First-principles data

InAs (F-43m) with Pb on 1.56% of the In sites (2.8×10²⁰ cm⁻³), periodic array of neutral dopants, at the undoped r2SCAN+rVV10 lattice, no spin-orbit coupling / r²SCAN (remark: not checked against measurements; its carriers are neither clearly free nor bound) / doped-to-undoped conduction band velocity ratio at the filling level for one electron per dopant, corrected for supercell band folding: 0.97 / unfolded CB spectral weight at EF assuming 1 e⁻ per dopant: 83 % / Pb-projected weight of the conduction band at the EF expected for one electron per dopant: 0.8 % / projected weight of the undoped conduction band on the atom to be replaced, at the level one electron per dopant would reach: 1.0 %
bare TiO2(110) in the rutile structure, ordered monolayer of the amine C4H11N (R-NH2 → RNH2*, R = butyl), 5.23 molecules per nm², 2 per cell / BEEF-vdW on rev-vdW-DF2 geometries (remark: not checked against measurements; sensitive to the slab's thickness; not every molecule is bonded to the surface) / energy of reaction per attached molecule starting from the unfunctionalised substrate and the gas (negative if downhill): -0.95 eV
the reaction tmm* → CH2C(CH)CH2* + H* on Al/Cu-terminated η2-CuAl(001) (axes b < c < a), tmm: trimethylenemethane / r2SCAN+rVV10//rev-vdW-DF2 (remark: the same calculation in rev-vdW-DF2 missed its lab check) / transition-state energy relative to the adsorbed reactant: 1.88 eV
the reaction SiI3* → SiI2* + I* on Si-terminated C49-TiSi2(021) (axes a < c < b) / harmonic transition-state theory on rev-vdW-DF2 (remark: this method missed its lab check on barriers; the surface itself rearranges; an adsorbate has partly split; DFT didn't follow the whole path; the saddle is mainly another motion than the bond's breaking) / lg(k_fwd/s⁻¹) at 200 °C: 10.4 / lg(k_fwd/s⁻¹) at 300 °C: 10.8 / lg(k_fwd/s⁻¹) at 400 °C: 11.1
the reaction Zn(C2H5)2* → Zn(C2H5)* + C2H5* on Ir(111) precovered with 2.5 Me-amd per nm², 1.61 nm² cell, Me-amd: N,N'-dimethylacetamidinate / RPBE//rev-vdW-DF2 (remark: the saddle is mainly another motion than the bond's breaking) / transition-state energy referenced to the vapor-phase reactant: 1.04 eV
rhombohedral BaTiO3 (R3m), interstitial Li / r²SCAN (remark: this charge state isn't settled) / dNN(Li–O) at q = 0: 1.92 Å
Al–Y co-doped polar o-phase HfO2 (Pca2_1) with Al on 3.12% and Y on 3.12% of cation sites, compensated by vacancies on 1.56% of O sites, stress-free, one quasi-random Hf30AlYO63 cell, uniform polarization reversal through the tetragonal structure / r²SCAN (remark: the same calculation in r2SCAN+rVV10 missed its lab check; the tetragonal structure is distorted; real films switch at far lower fields) / Ec,int from the path's maximum slope, forward direction: 18.3 MV/cm / intrinsic coercive field from the maximum slope of the switching path, backward: 13.3 MV/cm
V_O + H near the interface of o-Hf0.5Zr0.5O2(100) on amorphous SiO2, 0.3 Å into the orthorhombic Hf0.5Zr0.5O2 from interface 2 / HSE (remark: one site in one model; the passivant doesn't stay bonded at the defect; its depth differs with its charge) / total spin moment in charge state +3: 0.00 Bohr magnetons / shortest interatomic distance from the H atom to a bonded neighbour, O, charge state +3: 0.972 Å / IAO charge of the H atom, charge state +3: 0.46 e
the aqueous cleavage of the Ge-O bond of Ge(OH)3-OSiH3 (a cluster model of SiGe's oxide) by water, 2 further explicit waters, in pure water, associative path / PBE0-D3(BJ)/SMD//B3LYP-D4 (remark: this method missed its lab check) / Gibbs energy of activation at 25 °C taken as the largest increase from the reactants or any preceding minimum: 57.1 kJ mol⁻¹ / log₁₀(k_TST/s⁻¹) per bond (pure H₂O, 25 °C): 2.8
beta-Ga2O3 (C2/m), Fe on Ga's site next to interstitial H, on the Ga site with 6 O neighbours at a mean 2.00 Å, net spin 5 μB at charge +1 and 4 μB at charge 0, in a metastable form at charge +1 / HISS + one-dimensional multiphonon theory with HSE06 coupling (remark: other routes probably dominate; such values missed their lab check badly, and real capture can be far faster) / σn (direct multiphonon, 300 K, q = +1): 1.1e-18 cm²
amorphous Ga-Zn-O with Ga:Zn = 5:1, mean spectrum of 8 random O atoms, defect-free, quenched sample 3, 1 eV broadening, energy scale calibrated to ZnO's measured peak / r2SCAN with half a core hole (remark: such values missed their lab check; a learned potential made the glass) / X-ray absorption onset E_onset at the O K edge (0.25 Mb criterion): 532.59 eV / normalized first moment of the O K-edge XAS spectrum over 528–548 eV: 539.21 eV / O K-edge absorption peak energy (single peak): 535.6 eV
V2N (P-31m), interstitial oxygen, another low site, O next to 6 V and 1 N, host N displaced off the lattice sites, 1.89 Å from the nearest ideal V site / r²SCAN / nearest O–V separation: 1.97 Å / nearest O–N separation: 2.50 Å / off-centre distance of O from the nearest N vacancy site: 2.1 Å
the gas-phase dissociative electron attachment e⁻ + NbCl5(NCMe) → NbCl4(NCMe) + Cl⁻, NCMe: acetonitrile / ωB97M-V//ωB97X-D3(BJ) (remark: not checked against measurements) / Eth (thermochemical, 0 K): -0.90 eV
reaction Al(N(CH3)2)3* → Al(N(CH3)2)2* + N(CH3)2* on Al/Ni-terminated NiAl(110) precovered with 2.4 acac per nm², 1.64 nm² cell, acac: acetylacetonate / r2SCAN+rVV10//rev-vdW-DF2 (remark: the same calculation in rev-vdW-DF2 missed its lab check on clean surfaces' barriers) / transition-state energy relative to the adsorbed reactant: 0.84 eV / transition-state energy referenced to the vapor-phase reactant: -0.14 eV / ΔEa,app (covered − clean), with gas-phase reference states: 1.88 eV
acid hydrolysis of the Si–O bond in the SiO2 cluster model SiF3-OSiH3 by aqueous H3O⁺, no further explicit waters, etchant at 1 mol/L, associative path / ωB97M-V/SMD//B3LYP-D4 (remark: this method missed its lab check; with so few waters the separated reactants lie too high, so the etchant seems too reactive) / G(TS1) − G(separated reactants) for Si–O bond formation with H transfer at 25 °C: 109.9 kJ mol⁻¹ / ΔGIM relative to the sum of the isolated reactants (adduct intermediate, T = 25 °C): 68.4 kJ mol⁻¹ / ΔG(TS2, Si–O cleavage + H transfer) vs. separated reactants at 25 °C: 109.1 kJ mol⁻¹ / Gibbs free energy of the product complex relative to the separated reactants at 25 °C: 52.7 kJ mol⁻¹
2H-AlN, pair made of boron on the aluminum site and scandium on the aluminum site, charge -1, spin 1/2, about C1 symmetry, nucleus: B with 4 N at 1.55 to 1.72 Å, part of the defect, 3.14 Å from the atom with the most spin / r2SCAN on HSE06 geometries (remark: in a test radical the isotropic part was over 25% off the all-electron value) / isotropic hyperfine parameter a for ¹¹B: 66.8 MHz / b(¹¹B) (A∥ = a + 2b): 2.54 MHz
PtAl2 (Fm-3m), free-standing (110) slab, 0.83 nm thick,, 4 atomic layers, 300 K, current along [001] / PBEsol on rescaled r2SCAN geometries (remark: not checked against measurements) / conductance per unit width in the ballistic limit: 6.73 G₀/nm / ballistic conductance per unit cross-sectional area: 0.626 ×10¹⁵ S/m² / conductance per unit cross section relative to bulk in the ballistic limit: 0.679 / electrical conductivity normalized to the bulk value for the same constant relaxation time: 0.477
baddeleyite-type HfO2, pair made of niobium on the hafnium site and sulfur on the oxygen site, charge 0, spin 1/2, on the O site with 3 Hf at a mean 2.08 Å, about C1 symmetry, nucleus: O with 1 Nb at 2.11 Å and 3 Hf at 2.15 to 2.24 Å, 2.11 Å from the atom with the most spin, the lower in isotropic coupling's size of 2 such / HSE / oxygen-17 hyperfine interaction tensor eigenvalue closest to zero: 2.36 MHz / ¹⁷O A-tensor eigenvalue of intermediate magnitude: 2.71 MHz / largest-magnitude principal value of the ¹⁷O hyperfine tensor: -6.45 MHz / core spin-polarisation contribution to A_iso(¹⁷O): 0.75 MHz
beta-Si3N4, pair made of hafnium on the silicon site and the nitrogen vacancy, on the N site with 3 Si neighbours at a mean 1.73 Å, net spin 0 μB at charge +3 and 1 μB at charge +2, in a metastable form at charge +2 / HSE (remark: one charge is never the lowest (negative U); such energies were too low in their lab check) / vertical PL energy, conduction band electron captured by the defect at q = +3: 3.34 eV / vertical optical transition energy for hole ionization at q = +3: 2.42 eV
a bilayer of α-In2Se3-type Ga2Te3 (fourfold side down) on α-In2Se3-type Ga2Te3 (fourfold side up) sliding from AcBbA BcCaB to AcBbA CaAbC stacking, sites lettered from the bottom, anions in capitals / r2SCAN+rVV10 (remark: not checked against measurements; a layer's own planes slip at some shifts, so it may keep its form only by symmetry) / lattice constant (fixed at the monolayer value): 4.093 Å / change in the vacuum-to-vacuum electric potential difference, top minus bottom: 75.2 mV / 2D ferroelectric polarization (half the magnitude of the out-of-plane dipole change per area on switching): 0.333 pC/m / interlayer binding energy Eb: 15.58 meV Å⁻²
gaseous TaCl4(NH2), name: amidotetrachlorotantalum / binary-encounter-Bethe (BEB) theory on G0W0 levels//ωB97X-D3(BJ) (remark: not checked against measurements) / σ_ion (total, electron impact, 100 eV): 19.9 Å² / σ_ion (total, electron impact, 200 eV): 15.5 Å² / σ_ion (total, electron impact, 500 eV): 8.93 Å² / σ_ion (total, electron impact, 1000 eV): 5.37 Å²
V_O defect in the vicinity of the interface between a-Al2O3 and the (001) surface of SnO, 0.8 Å into the amorphous Al2O3 from interface 2, at a site bonded to 2 Al / HSE06+D3(BJ) (remark: one site in one model; includes a wider rearrangement of the stack; not converged with the cell's size; a lower structure may be missing; this method missed its lab check) / U_eff (q = +1): -0.71 eV
monoclinic ZrO2, pair made of carbon on the oxygen site and magnesium on the zirconium site, charge -2, on the O site with 3 Zr at 2.05 to 2.16 Å, atom: C with 1 O at 1.54 Å and 3 Zr at 2.17 to 2.34 Å, part of the defect / HSE06 ΔSCF on r2SCAN geometries (remark: such values missed their lab check) / C 1s core-level shift with respect to the carbon interstitial in the +4 charge state: -10.40 eV
bare (110)-oriented tantalum surface, ordered monolayer of the carboxylic acid C12H22O2 (R-COOH → RCOO* + ½ H2, R = undec-10-enyl), 4.35 molecules per nm², 1 per cell / rev-vdW-DF2 (remark: this kind of calculation missed its lab check; such changes were mostly too negative; a carboxylate has bent over, and binds through its carbon too) / ΔWF upon coating: -1.26 eV